First-principles data

Task: estimate the LDA result for substitutional Si on the Sb site (site 1 of 8) in ordered Ga0.5Al0.5Sb (space group Cm) (12.5% Si substitution).
Answer: computed largest spacing between adjacent energy levels near the Fermi level 0.554 eV and computed energy gap between occupied and unoccupied states 0.000 eV

Task: estimate the RPBE result for ordered Cd0.5Mg0.125Zn0.375Te (space group I-4m2).
Answer: mean atomic volume 35.3 Å³ per atom